Simulation summary

Sn2CdMgF12 [I4/mmm, No. 139]; DFT-LDA (remark: doubtful: it includes the strain energy of another functional's geometry); mixing energy relative to MgSnF6 and CdSnF6 in the P4/mmm structure: -1.517 meV per atom